Calculated properties

When Sr3Zn in P4/mmm, tetragonal is calculated with DFT-r2SCAN, the density of states within about 0.2 eV of the Fermi level is 0.937 states/eV per atom and the mean Fermi velocity is 3.548 10⁵ m/s.